Simulation summary

Formula	Space group	Method	Result
CrInO6Sb	P42nm	r2SCAN+U	valence band effective density of states N_v at room temperature 1.2e+20 cm⁻³; ΔE to next VB (same spin) 0.00 eV; splitting between the highest spin-up and highest spin-down valence states 0.25 eV
CdF8MoNa2	C2/m	r2SCAN+U	valence band effective density of states N_v at room temperature 1.2e+21 cm⁻³; ΔE to next VB (same spin) 0.12 eV; splitting between the highest spin-up and highest spin-down valence states 1.34 eV
AgAuC4S4O12F12	C2/c	r2SCAN+rVV10	valence band effective density of states N_v at room temperature 5.4e+20 cm⁻³; VB1–VB2 splitting 0.00 eV
Mo6PaS8	R-3	r²SCAN	valence band effective density of states N_v at room temperature 1.3e+20 cm⁻³; ΔE to next VB (same spin) 0.21 eV; splitting between the highest spin-up and highest spin-down valence states 0.22 eV
Fr2LiAmI6	Fm-3m	r2SCAN+rVV10	valence band effective density of states N_v at room temperature 2e+20 cm⁻³; ΔE to next VB (same spin) 0.00 eV; splitting between the highest spin-up and highest spin-down valence states 0.36 eV
CrFeO3	R-3	r2SCAN+U	valence band effective density of states N_v at room temperature 4.7e+20 cm⁻³; ΔE to next VB (same spin) 0.10 eV; splitting between the highest spin-up and highest spin-down valence states 0.82 eV
MnO6RuSn	P42nm	r2SCAN+U	valence band effective density of states N_v at room temperature 1.4e+20 cm⁻³; ΔE to next VB (same spin) 0.38 eV; splitting between the highest spin-up and highest spin-down valence states 0.53 eV
YbPuO4	R-3m	r²SCAN	valence band effective density of states N_v at room temperature 7.9e+19 cm⁻³; ΔE to next VB (same spin) 0.00 eV; splitting between the highest spin-up and highest spin-down valence states 1.07 eV
Rb4MgPu3O12	Im-3m	r²SCAN	valence band effective density of states N_v at room temperature 3.2e+19 cm⁻³; ΔE to next VB (same spin) 0.28 eV; splitting between the highest spin-up and highest spin-down valence states 1.38 eV
FMnO4S	P-1	r2SCAN+U	valence band effective density of states N_v at room temperature 4.1e+20 cm⁻³; ΔE to next VB (same spin) 0.06 eV; splitting between the highest spin-up and highest spin-down valence states 0.67 eV
NpO12Tl2W3	R-3m	r²SCAN	valence band effective density of states N_v at room temperature 2.3e+20 cm⁻³; ΔE to next VB (same spin) 0.00 eV; splitting between the highest spin-up and highest spin-down valence states 1.46 eV
C8H8CuN10O4	P21/c	r2SCAN+rVV10	valence band effective density of states N_v at room temperature 1.5e+21 cm⁻³; ΔE to next VB (same spin) 0.00 eV; splitting between the highest spin-up and highest spin-down valence states 0.01 eV
O6PuRb5	C2/m	r²SCAN	valence band effective density of states N_v at room temperature 4.5e+20 cm⁻³; ΔE to next VB (same spin) 0.00 eV; splitting between the highest spin-up and highest spin-down valence states 0.04 eV
alpha-Ce(SO4)2·4H2O	-	r2SCAN+rVV10	valence band effective density of states N_v at room temperature 1.6e+21 cm⁻³; VB1–VB2 splitting 0.00 eV
Eu2O2(CO3)	Cmcm	r²SCAN	valence band effective density of states N_v at room temperature 1e+20 cm⁻³; ΔE to next VB (same spin) 0.00 eV; splitting between the highest spin-up and highest spin-down valence states 0.78 eV
B2O6PbPu	R-3	r²SCAN	valence band effective density of states N_v at room temperature 5.6e+20 cm⁻³; ΔE to next VB (same spin) 0.22 eV; splitting between the highest spin-up and highest spin-down valence states 0.65 eV